First-principles data

crystal, symmetry, method, remark, result
PtTeCl2, P21/m, r²SCAN+rVV10, -, directionally averaged hole effective mass (harmonic mean) 1.036 m_e
Na2PbZnF6, Fm-3m, GGA-PBEsol, -, directionally averaged hole effective mass (harmonic mean) 0.838 m_e
LiHTe, Ama2, optPBE-vdW, -, directionally averaged hole effective mass (harmonic mean) 0.632 m_e
Mg2Cd3S4Te, R3m, GGA-PBEsol, -, directionally averaged hole effective mass (harmonic mean) 0.399 m_e
K3NaMoWO8, P3m1, r²SCAN, doubtful, directionally averaged hole effective mass (harmonic mean) 3.295 m_e
Ba2CaSbBr2Cl, P4/mmm, GGA-PBEsol, -, directionally averaged hole effective mass (harmonic mean) 0.258 m_e; Voigt–Reuss–Hill shear modulus 15.60 GPa; Young's modulus (Voigt–Reuss–Hill average) 39.31 GPa; C11 61.45 GPa; C12 6.22 GPa
Na3AsS4, Pmn21, GGA-PBEsol, doubtful, directionally averaged hole effective mass (harmonic mean) 2.849 m_e
RbScTeSe, P1, r²SCAN+D3(BJ)-ATM, -, directionally averaged hole effective mass (harmonic mean) 0.388 m_e; energy relative to the composition-weighted average of RbScTe2 and RbScSe2 in their R-3m forms 17.72 meV/atom
Sn3Pb2SeTe4, C2/m, HSE, -, directionally averaged hole effective mass (harmonic mean) 0.069 m_e; energy relative to the composition-weighted average of Pb5SeTe4 and Sn5SeTe4 in their C2/m forms 3.620 meV/atom
CrAlF6, R-3, GGA-PBEsol, doubtful, directionally averaged hole effective mass (harmonic mean) 5.995 m_e
CdHg2ZnS4, Cm, HSE, -, directionally averaged hole effective mass (harmonic mean) 0.303 m_e
ZnCd4SeTe4, Imm2, GGA-PBEsol, -, directionally averaged hole effective mass (harmonic mean) 0.145 m_e; Voigt–Reuss–Hill shear modulus 15.57 GPa; Young's modulus (Voigt–Reuss–Hill average) 41.86 GPa; isotropic Poisson ratio (VRH) 0.344; longitudinal wave velocity of the polycrystalline aggregate 3.359 km s⁻¹
MgZn7S4Se4, P3m1, r²SCAN, -, directionally averaged hole effective mass (harmonic mean) 0.485 m_e
Na2GeBrCl3, Amm2, HISS, -, directionally averaged hole effective mass (harmonic mean) 1.660 m_e; frequency of the highest optical mode at Γ in the computed cell 215.1 1/cm
Sr2CdO2ClBr, I4mm, PBEsol+U, -, directionally averaged hole effective mass (harmonic mean) 0.608 m_e
Ba2AuO2I, R-3m, r²SCAN, doubtful, directionally averaged hole effective mass (harmonic mean) 4.596 m_e